[r2SCAN] Sc2V3Ge4 (Pnma, #62): volume per atom = 16.1 Å³ per atom